Calculations on N substituting for O in MoOCl3 (C2) (1 in 6) with r2SCAN yield a calculated maximum bandgap in the neighbourhood of the Fermi energy of 1.103 eV and a calculated highest occupied to lowest unoccupied eigenvalue gap of 0.436 eV.